Computed values

* In2Al2NP3 (Pmm2), substitutional carbon on the phosphorus site (site 1 of 2), 1 in 12: DFT-r2SCAN (remark: doubtful: the moment doesn't fit the electron count, so bands are partly filled on this k-mesh) total spin magnetic moment of the cell 0.724 Bohr magnetons, maximum local spin moment 0.101 Bohr magnetons
* Cu3Nb2O8 (P-1), Ga substituting for Nb, 1 in 4: vdW-DF2 (remark: not the ground state; doubtful: the moment doesn't fit the electron count, so bands are partly filled on this k-mesh) total spin magnetic moment of the cell 2.938 Bohr magnetons, maximum local spin moment 0.540 Bohr magnetons
* chalcopyrite MgSiP2, substitutional antimony on the magnesium site, 1 in 16: DFT-PBEsol (remark: doubtful: the moment doesn't fit the electron count, so bands are partly filled on this k-mesh) total spin magnetic moment of the cell 0.750 Bohr magnetons, maximum local spin moment 0.143 Bohr magnetons
* CoCl3, neutral cobalt vacancy defect in a sheet, 32-atom cell: DFT-PBEsol total spin magnetic moment of the cell 3 Bohr magnetons, maximum local spin moment 0.491 Bohr magnetons
* ZnAl2GeN4 (I-42m), substitutional bismuth on the zinc site, 1 in 5: DFT-PBEsol (remark: doubtful) total spin magnetic moment of the cell 0.255 Bohr magnetons, maximum local spin moment 0.019 Bohr magnetons
* ordered Rb0.5K0.5AgTe (P-3m1), substitutional cobalt on the silver site, 1 in 8: DFT-r2SCAN total spin magnetic moment of the cell 2 Bohr magnetons, maximum local spin moment 1.937 Bohr magnetons
* alpha-PbO2-type SnO2 (Pbcn), substitutional iridium on the tin site, 1 in 8: DFT-r2SCAN total spin magnetic moment of the cell 1 Bohr magnetons, maximum local spin moment 0.551 Bohr magnetons
* Mg3BN3 (P4/mmm), P substituting for B, 1 in 8: DFT (LDA) (remark: doubtful) total spin magnetic moment of the cell 0.000 Bohr magnetons
* tetragonal Ba2CoSi2O7, substitutional copper on the cobalt site, 1 in 4: DFT-r2SCAN total spin magnetic moment of the cell 10 Bohr magnetons, maximum local spin moment 2.576 Bohr magnetons
* CuFeI4 (C2), neutral copper vacancy defect, 36-atom cell: DFT-r2SCAN (remark: doubtful) total spin magnetic moment of the cell 0.000 Bohr magnetons, maximum local spin moment 3.550 Bohr magnetons
* AgGa2S3I (Cm), substitutional nitrogen on the sulfur site (next to 2 Ag and 2 Ga), 1 in 15: DFT-r2SCAN total spin magnetic moment of the cell 1 Bohr magnetons, maximum local spin moment 0.354 Bohr magnetons
* Cu2ZnSnS4 (I-42m), Ti substituting for Cu, 1 in 8: DFT-PBEsol (remark: doubtful: the moment doesn't fit the electron count, so bands are partly filled on this k-mesh) total spin magnetic moment of the cell 0.519 Bohr magnetons, maximum local spin moment 0.265 Bohr magnetons
* ScGa3Al2N6 (P-4m2), neutral nitrogen vacancy defect (site 2 of 3), 48-atom cell: DFT-PBEsol (remark: doubtful: the moment doesn't fit the electron count, so bands are partly filled on this k-mesh) total spin magnetic moment of the cell 0.556 Bohr magnetons, maximum local spin moment 0.043 Bohr magnetons
* MgMn2O4 (Fddd), substitutional platinum on the manganese site, 1 in 8: DFT-r2SCAN total spin magnetic moment of the cell 3 Bohr magnetons, maximum local spin moment 3.419 Bohr magnetons
* Sr2ZnNBi (P21/m), substitutional selenium on the bismuth site, 1 in 6: DFT-PBEsol (remark: doubtful: it relaxed to a cell whose proportions differ from the given one's by over 8%) total spin magnetic moment of the cell 0.074 Bohr magnetons, maximum local spin moment 0.001 Bohr magnetons
* WSe2, substitutional scandium on the tungsten site in a sheet, 14.3% Sc: DFT-HSE06 (remark: doubtful) total spin magnetic moment of the cell 0.500 Bohr magnetons
* AgC6F5 (Cmcm), substitutional boron on the carbon site (site 1 of 4), 8.33% B: r²SCAN+D3(BJ) (remark: doubtful: two programs disagree under rVV10) total spin magnetic moment of the cell 1 Bohr magnetons
* α-As2Te3 (C2/m), V substituting for Te (site 1 of 3), 16.7% V: rVV10+SOC (remark: doubtful: the moment doesn't fit the electron count, so bands are partly filled on this k-mesh) total spin magnetic moment of the cell 1.373 Bohr magnetons, maximum local spin moment 1.343 Bohr magnetons, magnitude of the largest atomic orbital magnetic moment 0.053 Bohr magnetons
* Li2LaBiSe4 (P2/m), neutral lanthanum vacancy defect, 32-atom cell: DFT-PBEsol total spin magnetic moment of the cell 1.073 Bohr magnetons, maximum local spin moment 0.167 Bohr magnetons
* VP2O7 (P1), substitutional nitrogen on the oxygen site (site 2 of 4), 1 in 28: DFT-PBEsol (remark: doubtful: it relaxed to a cell whose proportions differ from the given one's by over 8%) total spin magnetic moment of the cell 3 Bohr magnetons, maximum local spin moment 0.723 Bohr magnetons
* Ti3GeO8 (P-4m2), neutral oxygen vacancy defect (site 2 of 4), 48-atom cell: DFT-r2SCAN (remark: doubtful) total spin magnetic moment of the cell 0.439 Bohr magnetons, maximum local spin moment 0.033 Bohr magnetons
* orthorhombic CuGeO3, substitutional zinc on the germanium site, 1 in 8: optB86b-vdW+U (remark: not the ground state) total spin magnetic moment of the cell 6 Bohr magnetons, maximum local spin moment 0.706 Bohr magnetons
* Sr4Zr4O11 (P1), substitutional tantalum on the zirconium site (site 4 of 4), 1 in 8: WC (remark: doubtful) total spin magnetic moment of the cell 0.001 Bohr magnetons, maximum local spin moment 0.000 Bohr magnetons
* BiSb5Se3Te6 (P3m1), neutral antisite bismuth on the selenium sublattice (next to 6 Sb), 45-atom cell: r²SCAN+D3(BJ) (remark: doubtful: the moment doesn't fit the electron count, so bands are partly filled on this k-mesh) total spin magnetic moment of the cell 0.777 Bohr magnetons, maximum local spin moment 0.101 Bohr magnetons
* Sr2Zn2Sb2O (P63/mmc), neutral Sr vacancy (3-fold site), 42-atom cell: PBEsol+D3 (remark: doubtful) total spin magnetic moment of the cell 0.415 Bohr magnetons, maximum local spin moment 0.039 Bohr magnetons
* GeSb2Te4 (R3m), W substituting for Sb (site 2 of 2), 1 in 8: r²SCAN+rVV10 total spin magnetic moment of the cell 3 Bohr magnetons, maximum local spin moment 1.985 Bohr magnetons
* ordered In0.75Ga0.125Al0.125N (Pm), neutral nitrogen vacancy defect (site 6 of 8), 32-atom cell: r²SCAN+rVV10 (remark: doubtful) total spin magnetic moment of the cell 0.500 Bohr magnetons, maximum local spin moment 0.020 Bohr magnetons
* In2Ga3Al2N7 (Cm), substitutional carbon on the nitrogen site (next to 3 Al and 1 Ga), 1 in 21: DFT-r2SCAN total spin magnetic moment of the cell 1 Bohr magnetons, maximum local spin moment 0.446 Bohr magnetons
* Si, fluorine at a substitutional site, 1 in 32: DFT-PBEsol total spin magnetic moment of the cell 1.002 Bohr magnetons, maximum local spin moment 0.188 Bohr magnetons
* TaCoCuAl (F-43m), Mn substituting for Co, 1 in 8: DFT-r2SCAN (remark: doubtful: the moment doesn't fit the electron count, so bands are partly filled on this k-mesh) total spin magnetic moment of the cell 0.826 Bohr magnetons, maximum local spin moment 1.605 Bohr magnetons
* CsCl-type CoSi, substitutional niobium on the cobalt site, 12.5% Nb: DFT-PBEsol (remark: doubtful) total spin magnetic moment of the cell 1.799 Bohr magnetons, maximum local spin moment 0.333 Bohr magnetons
* Fe4NiGa2 (R-3m), neutral C interstitial, 28-atom cell: r²SCAN+rVV10 (remark: doubtful) total spin magnetic moment of the cell 38.98 Bohr magnetons